DFT results

According to HSE06 hybrid DFT, the (Ca_Ga–Al_Ga) defect complex in GaN (gallium mononitride) (charge 0, spin 1/2, about C1 symmetry, nucleus: Ga with 4 N at 1.93 to 1.96 Å, 1.96 Å from the atom with the most spin) has an e²qQ/h for ⁶⁹Ga of 21.6 MHz, a quadrupolar asymmetry parameter ηQ of 0.28, an atomic spin population (Voronoi partitioning) of -0.008 electrons, a s-orbital spin population in the atom's PAW sphere of -0.006 electrons, a site-projected net spin of p character (PAW sphere) of -0.012 electrons and an integrated d spin density inside the atomic PAW sphere of 0.008 electrons.